Simulation summary

- AgBi6S9 [C2/m]: r2SCAN+rVV10 ω_p 2.34 eV, root-mean-square Fermi velocity 6.65 ×10⁵ m/s, λ × ρ_0 65.7 ×10⁻¹⁶ Ω m², minimum plasma frequency 0.29 eV, largest principal value of ω_p 3.75 eV, figure of merit ρλ along the optimal transport axis 26.9 ×10⁻¹⁶ Ω m²
- CuCoBr4 [I-4]: r2SCAN+U+rVV10 effective mass of electrons 7.90 m_0
- Ba3Pt4Zn4 [I-43m]: r2SCAN g(E_F) 0.29 per eV per atom
- TaNb2AlB8 [P6/mmm]: r2SCAN compression modulus 259 GPa